Calculated properties

Ta11TcGe24 in C2 by r²SCAN -> K_0 154 GPa
Fe3PdAl4 in P4/mmm by r²SCAN -> K_0 142 GPa
Sr2YFe3O8 in No. 123 by r2SCAN+U -> K_0 149 GPa
ScZr3N4 in Pm-3m by PBEsol -> K_0 258 GPa
Cd2SiO4 in R-3 by r2SCAN+rVV10 -> K_0 55 GPa [experiment: Cd2SiO4 (thenardite structure, Fddd): bulk modulus 119.5 GPa (high-pressure structure refinement)]
CuAu6In2 in P-62m by PBEsol -> K_0 134 GPa
BaPa2O6 in No. 12 by r²SCAN -> K_0 156 GPa
AsO2 in C2/c by r2SCAN+rVV10 -> K_0 144 GPa
LiYMg6 in No. 215 by r²SCAN -> K_0 35 GPa
KBi2 in No. 12 by r2SCAN+rVV10 -> K_0 20 GPa
Na9TlCl10 in No. 65 by r2SCAN+rVV10 -> K_0 28 GPa
SiAs2Te4 in No. 84 by r2SCAN+rVV10 -> K_0 17 GPa
LaBr2 in P-3m1 by r2SCAN+rVV10 -> K_0 21 GPa
Zr4NbC5 in No. 139 by r²SCAN -> K_0 245 GPa
Co9Ti3Si16B2O50 in No. 1 by r2SCAN+U+rVV10 -> K_0 36 GPa
K2BeS2 in Ibam by r²SCAN -> K_0 31 GPa
Ca3VO4 in No. 65 by r2SCAN+U -> K_0 130 GPa
RbHf2W3N6 in No. 187 by r²SCAN -> K_0 246 GPa
Ba3CoO5 in No. 140 by r2SCAN+U -> K_0 78 GPa
Pt14ZnGe in No. 160 by r²SCAN -> K_0 252 GPa
Co5Pd10B in I4 by r²SCAN -> K_0 172 GPa
ThRu2Si2 in No. 139 by r²SCAN -> K_0 175 GPa
Ba4Ge3O10 in C2 by r²SCAN -> K_0 58 GPa
Mg4Ag11Be in Cmcm by r²SCAN -> K_0 87 GPa
HfNi4As2 in No. 136 by r²SCAN -> K_0 191 GPa
K4Sc14Se21 in No. 12 by r²SCAN -> K_0 39 GPa
Ba6Ti3Te2O18 in No. 166 by r²SCAN -> K_0 132 GPa
BeSn2Si2O7 in No. 113 by r²SCAN -> K_0 86 GPa
ZnIr2S4 in No. 12 by r²SCAN -> K_0 100 GPa
LaSiO3 in No. 14 by r²SCAN -> K_0 119 GPa
Cu2HgSiSe2S2 in No. 5 by r2SCAN+rVV10 -> K_0 77 GPa
TlCuCd2S4 in No. 31 by r2SCAN+rVV10 -> K_0 65 GPa